First-principles data

Crystal, Space group, Case, Method, Remark, Result
"SiH₃Cl on Si-terminated RhSi(011) (MnP prototype, axes b < a < c)", -, -, r2SCAN+rVV10//rev-vdW-DF2, "the same calculation in rev-vdW-DF2 missed its lab check on binding energies; some starts fell apart, so it may be short-lived", harmonic free energy of adsorption at 10 Pa and 200 °C 0.46 eV; harmonic free energy of adsorption at 10 Pa and 300 °C 0.70 eV; harmonic free energy of adsorption at 10 Pa and 400 °C 0.93 eV
clean Cu(111) surface, -, "reaction CoCp2 → C10H9Co* + H* (by C-H scission; CoCp2 = bis(cyclopentadienyl)cobalt) at a full inhibitor layer of acetylacetone (enol) (bound by Hacac → C5H7O2* + ½ H2; 2.7 per nm²), simulation cell cross-section 1.48 nm²", optB88-vdW//r2SCAN+rVV10, "not checked against measurements; the inhibitors move aside, over an unknown barrier", "E_TS relative to the separated reactants 0.92 eV; activation barrier from the adsorbed state 1.83 eV; transition-state energy difference between the inhibited and uninhibited surfaces (inhibited − uninhibited, each at its best site) 0.91 eV; reaction energy with the products still adsorbed, referenced to the separated reactants -0.10 eV"
pair of neutral Si and Pb atoms in vacuum, -, "lowest-energy electronic solution found, vs. two non-interacting atoms", scalar-relativistic r2SCAN, "not checked against measurements; lacks spin-orbit coupling, which matters here", interaction energy at a separation of 1 Å 138.1 eV; interaction energy at a separation of 1.1 Å 88.51 eV; interaction energy at a separation of 1.2 Å 57.58 eV; interaction energy at a separation of 1.3 Å 37.67 eV; interaction energy at a separation of 1.4 Å 24.50 eV; interaction energy at a separation of 1.5 Å 15.61 eV
pair of neutral Cl and Cr atoms in vacuum, -, "lowest electronic state found, classical scattering, repulsive part of the potential, vs. center-of-mass energy", scalar-relativistic CCSD(T), not checked against measurements, momentum-transport cross section for collisions at 100 eV 3.15 Å²; momentum-transport cross section for collisions at 300 eV 1.86 Å²; momentum-transport cross section for collisions at 1000 eV 0.922 Å²; momentum-transport cross section for collisions at 3000 eV 0.421 Å²
zinc-blende GaP, F-43m, "Au on Ga's site, net spin 3 μB at charge +1 and 2 μB at charge 0", DD-r2SCAN, the spin is unsure; such values missed their lab check, classical (Franck-Condon) emission energy for radiative electron capture at charge +1 2.07 eV; Franck-Condon photoionization energy for hole release from charge +1 0.29 eV
gaseous Mo(CO)3(NH3)⁺, -, "doublet, cation of: amminetricarbonylmolybdenum", ωB97X-D3(BJ), -, minimum Mo–C distance between central atom and ligand 1.953 angstrom; max. central atom-ligand distance d(Mo-C) 2.064 angstrom; d(Mo–N) 2.271 angstrom; minimum C-Mo-C angle 80 degrees; widest C–Mo–C angle 88 degrees; θ_min(C–Mo–N) 98 degrees
H-terminated Si₀.₅Ge₀.₅(100)-(2×1) with one H per dimer atom, -, "etch step (*Ge)2(*GeH)SiH + HF(g) → (*Ge)(*GeH)SiHF + *GeH (HF breaking the Si-Ge back bond), attack on the 2.39 Å bond of the Si with pre-reaction bonds to H (1.49 Å) and Ge (2.38, 2.39, 2.45 Å), in a cell of 1.22 nm²", r2SCAN+rVV10, this method missed its lab check on barriers; one random arrangement of the alloy, activation energy from the adsorbed state 1.58 eV; TS energy relative to isolated reactants 1.34 eV; ΔE‡_rev 1.82 eV; ΔE‡_overall (maximum of E_j − E_i with state j after state i) 1.58 eV
"H2O adsorbed on Ru(0001), with a full layer of H in fcc hollows", -, "coverage 0.99 per nm², intact", vdW-DF2, not checked against measurements, adsorption energy E_ads (negative = exothermic) -0.13 eV
gaseous Os(OH)3, -, name: trihydroxoosmium, ωB97M-V//ωB97X-D3(BJ), not checked against measurements, IP_vert 8.19 eV; IP_ad 7.89 eV; vertical electron affinity 0.93 eV
reaction Ni(CH2CHCH2)(Cp)* → Ni(cyclo[CCHCHCHCH])(CH2CHCH2)* + H* on Al/Ni-terminated NiAl(110) precovered with 3.2 I per nm², -, cell cross-section 0.94 nm^2, harmonic transition-state theory on RPBE//rev-vdW-DF2, -, "log10 of the reactive sticking coefficient at 300 °C, neglecting site blocking by the layer -19.2"
gaseous SnMe3(NEt2), -, name: (diethylamido)trimethyltin, ωB97M-V//ωB97X-D3(BJ), -, N 2p character of the vertically ionized orbital 71 %; C 2p character of the vertically ionized orbital 12 %; H 1s character of the vertically ionized orbital 11 %; √⟨r²⟩ of the orbital emptied upon vertical ionization 1.7 angstrom
polar orthorhombic ZrO₂ (space group Pca2_1) with 3.12% of the cations replaced by Ca and 6.25% by Nb, -, "zero stress, one Zr₂₉Nb₂CaO₆₄ special quasirandom structure (SQS)", DFT-r2SCAN, -, "mean static k value at fixed strain 26.9; low-frequency dielectric constant along [100], the long axis, at constant strain 22.6; static relative permittivity ε_r along the b axis at constant strain 29.5; ε_c at fixed strain (static, polar axis) 28.5"
organosilicate glass (SiCOH) with CH3/Si = 2/3 (Si₂₇C₁₈O₄₅H₅₄ model), -, one HCl molecule, transition-state theory on r2SCAN on r2SCAN+rVV10 geometries, "not checked against measurements; the glass is a bond-switching model; uncertain by an order of magnitude or more; a real film may be far more permeable; in some cells one of the path's saddles is unconfirmed, so the barrier may be too low, or a lower path may be missing, or the top is approximate, as no saddle converged, or what the saddle joins is unconfirmed", "log10 P (P in mol m⁻¹ s⁻¹ Pa⁻¹, dilute gas, 200 °C, median of 5 cells) -17.8; log10 P (P in mol m⁻¹ s⁻¹ Pa⁻¹, dilute gas, 400 °C, median of 5 cells) -16.7"
HF adsorbed on Mo(110) with an F precoverage of 7.1 nm⁻², -, cell cross-section 1.12 nm^2, RPBE//rev-vdW-DF2, "the same calculation in rev-vdW-DF2 missed its lab check on clean surfaces; the layer rearranges into a higher form than its reference, and a lower one may exist; an adsorbed state may be short-lived", E_ads (negative if bound) 0.14 eV; change in E_ads with respect to the pristine surface (positive = less strongly bound) 0.19 eV
amorphous Si3N4 with 4.3 NH2 and 4.3 NH per nm², -, "reaction ZrCp(NMe2)3 → ZrC11H23N3* (in which the surface's N-Si bond parts; ZrCp(NMe2)3 = (cyclopentadienyl)tris(dimethylamido)zirconium), 1.16 nm² cell", HSE06-D3(BJ)//r2SCAN+rVV10, r2SCAN+rVV10 missed its lab check on barriers; its edge-sharing tetrahedra may be unusually reactive; one patch of a glass that a learned potential made; the slab has a lower form, activation barrier from the adsorbed state 1.66 eV; E_TS relative to the separated reactants 0.43 eV
H atom loss from gaseous NiPr₂ to form (CH₃)₂CHNC(CH₃)₂, -, parent molecule: diisopropylaminyl radical, CCSD(T)//ωB97X-D3(BJ), not checked against measurements, bond dissociation energy at 0 K 1.18 eV
Si₃₆N₂₂C₂₈H₅₄ model of a-SiCN:H at 39 at% H, -, "reaction Si-C + HF → Si-F + H-C of one molecule with one Si-C bond, for one representative 1.89 Å Si–C bond, attacked Si coordinated by 3 N and 1 C, leaving C by 2 H and 2 Si, at 107°, 110° and 115° to the breaking bond", PBE0-D3(BJ) on r2SCAN+rVV10 geometries, the same calculation in r2SCAN+rVV10 missed its lab check on reaction energies; the glass is a bond-switching model, "Δ_rE relative to the infinitely separated molecule and glass, negative if exoergic -0.41 eV"
oxygen vacancy in W(110)/a-Al₂O₃/W(110) stack, -, "1.4 Å from the outermost electrode layer at interface 1, site with 1 Al + 3 W nearest neighbours, areal density 8.8×10¹³ cm⁻²", DFT-PBEsol, one site in one model, "number of electrons the electrode gains from the defect, from Bader analysis 0.90"
cubic Al₃Li, Pm3̄m, -, PBEsol + defect scattering theory, not checked against measurements; defects are too plentiful for the dilute model, "ρ_0 per at.% excess Al (dilute limit, Al_Li antisites) 1.72 μΩ·cm; ρ_0 per at.% excess Li (dilute limit, Li_Al antisites) 2.90 μΩ·cm"
Al3Y, P63/mmc, "Y on Al's site paired with interstitial Al, lowest such form found", RPBE + dilute-defect thermodynamics with r2SCAN vibrations, not checked against measurements, log10 of the equilibrium defect concentration per lattice site at 400 °C in the stoichiometric crystal -32.0; log10 of the equilibrium defect concentration per lattice site at 400 °C with 0.2 at.% excess Al -37.7; log10 of the equilibrium defect concentration per lattice site at 400 °C with 0.2 at.% excess Y -21.4
reaction Ru(acac)(CO)2* → Ru(CO)2* + acac* on Ru/Si-terminated CsCl-type RuSi(110), -, acac: acetylacetonate, rev-vdW-DF2, the saddle is mainly another motion than the bond's breaking, stretched Ru-O bond length in the TS geometry (bond breaking) 3.31 angstrom; magnitude of the TS imaginary frequency with the slab atoms held fixed 97 cm^-1; net adsorbate charge at the transition state from Bader analysis -1.53 e; ZPE(TS) − ZPE(reactant state) -0.05 eV
"aqueous conversion of [Cu(C2H3N3)2(H2O)3]²⁺ (square pyramidal, doublet, ligand bound by 2 ring N, protonated at ring N ×2) to [Cu(C2H3N3)2(H2O)4]²⁺ (octahedral, doublet, ligand bound by 2 ring N, protonated at ring N ×2)", -, "balanced by liquid water; ligand, in any protonation state: 1,2,4-triazole", r2SCAN-D4/SMD//B3LYP-D4 with no outer waters, not checked against measurements, change in standard Gibbs free energy at 25 °C 6.9 kJ mol⁻¹
H-loss channel forming CClI⁻ in DEA to gaseous CHClI, -, -, r2SCAN-D4//ωB97X-D3(BJ), not checked against measurements, thermochemical reaction threshold ΔE(0 K) 1.72 eV
gas-phase dissociative electron attachment e⁻ + Nb(NtBu)(NEt2)3 → Nb(NEt2)3 + NtBu⁻, -, -, r2SCAN-D4//ωB97X-D3(BJ), not checked against measurements, thermochemical reaction threshold ΔE(0 K) 5.23 eV
the gas-phase dissociative electron attachment e⁻ + TaCl4(acac) → TaCl3(acac) + Cl⁻, -, acac: acetylacetonato, r2SCAN-D4//ωB97X-D3(BJ), not checked against measurements, thermochemical reaction threshold ΔE(0 K) 0.09 eV
"hydroxylated monoclinic ZrO2(-111), with 4.5 bridging OH per nm²", -, "reaction [C5H7O2]* + Ru(tmm)(CO)3 → [C5H7O2]Ru(tmm)(CO)2* + CO (Ru(tmm)(CO)3 = tricarbonyl(trimethylenemethane)ruthenium) at a full inhibitor layer of acetylacetone (enol) (bound by Hacac + OH* → C5H7O2* + H2O; 3.0 per nm²), less one molecule per cell,, 1.33 nm² cell", rev-vdW-DF2//r2SCAN+rVV10, "not checked against measurements; from a constrained structure, not a true saddle; the reference layer relaxed to a lower form", E_TS relative to the separated reactants 1.96 eV; activation barrier from the adsorbed state 2.45 eV
cubic IrAl, Pm3̄m, "(112) antiphase boundary, displacement vector 1/2[111̄], after lateral displacement from the ideal structure", RPBE on r2SCAN geometries, the same calculation in r2SCAN missed its lab check, fault energy per unit area 920 mJ/m²
monoclinic (P21/c) ZrO2 with Lu on 6.25% of the cation sites and Nb on 6.25% of the cation sites, -, "stress-free, one quasi-random Zr28Lu2Nb2O64 cell", DFT-HSE06, not checked against measurements, average high-frequency dielectric constant ε_∞ 4.55
diffusion of the Al vacancy along the coincidence interface of RuAl(110) with Ti(0001), -, "matched at 10:18 surface cells, rotated by 5.3°, Ti strained by -2.2% and -4.2%", DFT-PBEsol, "the same calculation in r2SCAN missed its lab check; an idealized interface; metastable, as the host can rebuild around the defect", ΔE_m ([001]) 2.67 eV; ΔE_m ([11̄0]) 2.67 eV
Si–O bond cleavage in Si(OSiH₃)(OH)₂-OSiH₃ (SiO₂ cluster model) by OH⁻ and N(CH₃)₄⁺ in aqueous solution, -, "3 additional explicit water molecules, 1 M preassociated etchant, associative pathway", PBE0-D3(BJ)/SMD//B3LYP-D4, this method missed its lab check, "Gibbs free energy of the reactant complex relative to the separated reactants at 25 °C -27.6 kJ mol⁻¹; Gibbs free energy of the first transition state (Si-O bond formation and H transfer) relative to the separated reactants at 25 °C 35.6 kJ mol⁻¹; ΔG of the adduct intermediate with respect to the separate reactants at 25 °C 4.7 kJ mol⁻¹; G_rel(TS2) at 25 °C (Si–O bond rupture, isolated reactants = 0) 27.7 kJ mol⁻¹; free energy of the product complex with respect to the isolated reactants at 25 °C -28.0 kJ mol⁻¹"
the aqueous cleavage of the Y-O bond of YF2(H2O)-OY(OH)2(H2O) (a cluster model of Y2O3) by HF2⁻, -, "3 further explicit waters, etchant at 1 mol/L, a path on which the metal first binds the new group", r2SCAN-D4/SMD//B3LYP-D4, "this method missed its lab check; includes the metal's uptake of water; the metal may hold too few waters; forms with a further bridge, which can be much lower, were left out", "Gibbs free energy of the reactant complex relative to the separated reactants at 25 °C -95.2 kJ mol⁻¹; G_rel of the 1st TS (forming Y–F bond, 25 °C, zero at separated reactants) -70.8 kJ mol⁻¹; Gibbs energy change at 25 °C from the separated reactants to the first intermediate (bond uncleaved, metal bearing a new group other than water) -127.7 kJ mol⁻¹; Gibbs energy at 25 °C of the second transition state, where the yttrium–fluorine bond forms, referenced to infinitely separated reactants -94.2 kJ mol⁻¹; ΔG of the second intermediate vs. separated reactants (bond intact, new ligand other than H2O on the metal, 25 °C) -138.7 kJ mol⁻¹; free energy of the product complex with respect to the isolated reactants at 25 °C -102.9 kJ mol⁻¹"
amorphous In-Ga-Zn oxide (In:Ga:Zn = 1:1:2), -, "O atom (neighbours Ga at 1.86 Å (which has 4 O), Zn at 1.91 Å (4 O), In at 2.13 Å (3 O); 3.41 Å from the defect) at an O vacancy (charge 0; the missing O was bonded to 1 In, 1 Ga and 2 Zn; nearest metals In at 1.5 Å, Zn at 2.2 Å, Zn at 2.3 Å, Ga at 2.7 Å and Zn at 3.5 Å)", HSE06 on r2SCAN geometries, such values missed their lab check; a learned potential made the glass, ¹⁷O quadrupolar coupling constant C_Q 4.31 MHz; electric field gradient asymmetry parameter 0.48